Calculated properties

When InAsS3 (space group Cmc21, #36) is calculated with r2SCAN with spin–orbit coupling (remark: The undoped crystal's own electrons and holes change the coefficient by 10 μV/K or more up to 10¹⁸ per cm³ at 900 K, and the second set's often at heavier doping and lower temperature too. Those values hang on the gap, and on giving electrons and holes the same relaxation time. r2SCAN usually makes a gap too narrow. HSE06 gives these bands a gap of 1.48 eV), the undoped Seebeck coefficient with scattering by density of states (600 K) is -794 μV/K and the undoped Seebeck coefficient with scattering by density of states (900 K) is -532 μV/K.
When NaTaN2 (space group R-3m, #166) is calculated with r2SCAN with spin–orbit coupling, the undoped Seebeck coefficient with scattering by density of states (900 K) is 387 μV/K.
When Ca4GeP4 (space group P42/nmc, #137) is calculated with HSE06 with spin–orbit coupling, the undoped Seebeck coefficient with scattering by density of states (600 K) is -624 μV/K and the undoped Seebeck coefficient with scattering by density of states (900 K) is -449 μV/K.
We ran r2SCAN with spin–orbit coupling on CsCl-type ZrZn (remark: The undoped crystal's own electrons and holes change the coefficient by 10 μV/K or more up to 10²¹ per cm³ at 300 K, up to 10²¹ at 600 K and up to 10²¹ at 900 K, and the second set's often at heavier doping and lower temperature too. Those values hang on the overlap, and on giving electrons and holes the same relaxation time. HSE06 gives these bands no gap) and found that its undoped Seebeck coefficient with scattering by density of states (300 K) is -7 μV/K, its undoped Seebeck coefficient with scattering by density of states (600 K) is -10 μV/K and its undoped Seebeck coefficient with scattering by density of states (900 K) is -9 μV/K.
When WO3 (space group Pm-3m, #221) is calculated with r2SCAN with spin–orbit coupling (remark: The undoped crystal's own electrons and holes change the coefficient by 10 μV/K or more up to 10¹⁸ per cm³ at 600 K and up to 10²⁰ at 900 K, and the second set's often at heavier doping and lower temperature too. Those values, of which some even have their sign reversed, hang on the gap, and on giving electrons and holes the same relaxation time. r2SCAN usually makes a gap too narrow. HSE06 gives these bands a gap of 1.51 eV), the undoped Seebeck coefficient with scattering by density of states (600 K) is -593 μV/K and the undoped Seebeck coefficient with scattering by density of states (900 K) is -406 μV/K.
We ran HSE06 with spin–orbit coupling on Ca3TeS2 (space group P-3m1, #164) and found that its undoped Seebeck coefficient with scattering by density of states (900 K) is -50 μV/K.
When In2SiTe (space group I-42d, #122) is calculated with r2SCAN with spin–orbit coupling (remark: The undoped crystal's own electrons and holes change the coefficient by 10 μV/K or more up to 10¹⁸ per cm³ at 900 K, and the second set's often at heavier doping and lower temperature too. Those values hang on the gap, and on giving electrons and holes the same relaxation time. r2SCAN usually makes a gap too narrow. HSE06 gives these bands a gap of 0.98 eV), the undoped Seebeck coefficient with scattering by density of states (600 K) is -611 μV/K and the undoped Seebeck coefficient with scattering by density of states (900 K) is -408 μV/K.
When chalcopyrite CuBSe2 (space group I-42d) is calculated with r2SCAN with spin–orbit coupling, the undoped Seebeck coefficient with scattering by density of states (900 K) is -552 μV/K.
When RhV3O9 (space group C2/c, #15) is calculated with r2SCAN with spin–orbit coupling (remark: The undoped crystal's own electrons and holes change the coefficient by 10 μV/K or more up to 10¹⁹ per cm³ at 900 K, and the second set's often at heavier doping and lower temperature too. Those values, of which some even have their sign reversed, hang on the gap, and on giving electrons and holes the same relaxation time. r2SCAN usually makes a gap too narrow. HSE06 gives these bands a gap of 2.19 eV), the undoped Seebeck coefficient with scattering by density of states (600 K) is -760 μV/K and the undoped Seebeck coefficient with scattering by density of states (900 K) is -504 μV/K.
We ran HSE06 with spin–orbit coupling on Ag2MgSnSe4 (space group I-42m, #121) and found that its undoped Seebeck coefficient with scattering by density of states (600 K) is -817 μV/K and its undoped Seebeck coefficient with scattering by density of states (900 K) is -541 μV/K.
We ran HSE06 with spin–orbit coupling on ordered InAs0.25P0.75 (space group P-43m, #215) and found that its undoped Seebeck coefficient with scattering by density of states (600 K) is -901 μV/K and its undoped Seebeck coefficient with scattering by density of states (900 K) is -590 μV/K.
We ran HSE06 with spin–orbit coupling on AuRhS2 (space group R-3m) and found that its undoped Seebeck coefficient with scattering by density of states (900 K) is -644 μV/K.